Simulation summary

BAl4As4Sb in I-4m2, No. 119 by r2SCAN → c13 54.68 GPa, c33 134.2 GPa, c44 55.03 GPa, Poisson's ratio (Hill) 0.251, HV (empirical estimate) 6.939 GPa, vL (polycrystal) 5.847 km s⁻¹
VIr2Zn in P4/mmm by PBEsol → c13 217.1 GPa, c33 293.1 GPa, c44 137.3 GPa, Poisson's ratio (Hill) 0.321, vL (polycrystal) 5.039 km s⁻¹, vt (polycrystal) 2.588 km s⁻¹
Mg2TiPb in P4/mmm, on the lattice of Mg2TiHg by SG4 → c13 50.90 GPa, c33 148.5 GPa, c44 62.70 GPa, Poisson's ratio (Hill) 0.246, vL (polycrystal) 4.917 km s⁻¹, vt (polycrystal) 2.855 km s⁻¹
YMgAsO in P4/nmm, No. 129 by PBEsol → c13 41.80 GPa, c33 111.1 GPa, c44 20.98 GPa, Poisson's ratio (Hill) 0.289, vL (polycrystal) 5.111 km s⁻¹, vt (polycrystal) 2.783 km s⁻¹
Hf3VFe4 in P4/mmm, No. 123 by r2SCAN (remark: doubtful) → c13 80.19 GPa, c33 255.6 GPa, c44 60.10 GPa, maximum local spin moment 2.404 Bohr magnetons, orbital part of the moment on the most strongly magnetic element 0.028 Bohr magnetons, Poisson's ratio (Hill) 0.262
Fe5Co3 in I4/mmm, No. 139 by r2SCAN → c13 146.0 GPa, c33 314.5 GPa, c44 147.8 GPa, maximum local spin moment 2.957 Bohr magnetons, Poisson's ratio (Hill) 0.255, vL (polycrystal) 6.631 km s⁻¹
MnPt5Zn4 in P4/mmm, No. 123 by rVV10 → c13 140.4 GPa, c33 201.8 GPa, c44 73.16 GPa, maximum local spin moment 3.848 Bohr magnetons, magnetocrystalline anisotropy energy (positive for an easy axis) 0.184 meV per atom, uniaxial magnetocrystalline anisotropy constant Ku (positive for easy axis) 1.965 MJ/m³
Hf4FeCu3 in P4/mmm, No. 123 by PBEsol → c13 130.2 GPa, c33 185.6 GPa, c44 51.83 GPa, maximum local spin moment 0.695 Bohr magnetons, Poisson's ratio (Hill) 0.371, vL (polycrystal) 4.039 km s⁻¹
YCo2As2 in I4/mmm, No. 139 by LDA → c13 108.4 GPa, c33 218.7 GPa, c44 81.44 GPa, maximum local spin moment 0.627 Bohr magnetons, magnetocrystalline anisotropy energy (positive for an easy axis) 0.074 meV per atom, uniaxial magnetocrystalline anisotropy constant Ku (positive for easy axis) 0.802 MJ/m³
RbZnP in P-6m2 by r2SCAN → c13 9.08 GPa, c33 60.50 GPa, c44 16.43 GPa, Poisson's ratio (Hill) 0.218, vL (polycrystal) 4.462 km s⁻¹, vt (polycrystal) 2.678 km s⁻¹
LiGeBiTe3 in P3m1, No. 156 by LDA → c13 26.48 GPa, c33 60.21 GPa, c44 25.34 GPa, Poisson's ratio (Hill) 0.253, vL (polycrystal) 3.276 km s⁻¹, vt (polycrystal) 1.885 km s⁻¹
Zr2HgAl in P4/mmm, No. 123 by LDA → c13 102.8 GPa, c33 201.3 GPa, c44 100.7 GPa, Poisson's ratio (Hill) 0.306, vL (polycrystal) 4.761 km s⁻¹, vt (polycrystal) 2.517 km s⁻¹
ZrPd2In in P4/mmm, No. 123 by vdW-DF-cx → c13 106.5 GPa, c33 173.8 GPa, c44 38.92 GPa, Poisson's ratio (Hill) 0.373, vL (polycrystal) 4.331 km s⁻¹, vt (polycrystal) 1.950 km s⁻¹
ScBr3 in P63/m by PBEsol → c13 4.64 GPa, c33 98.88 GPa, c44 5.49 GPa, Poisson's ratio (Hill) 0.216
Al6NP4As in P3m1, No. 156 by r2SCAN → c13 50.80 GPa, c33 205.1 GPa, c44 43.37 GPa, Poisson's ratio (Hill) 0.326, HV (empirical estimate) 5.669 GPa, vL (polycrystal) 7.308 km s⁻¹
Sr2SeI2 in R-3m, No. 166 by r2SCAN+D3(BJ) → c13 9.19 GPa, c33 23.06 GPa, c44 7.05 GPa, Poisson's ratio (Hill) 0.258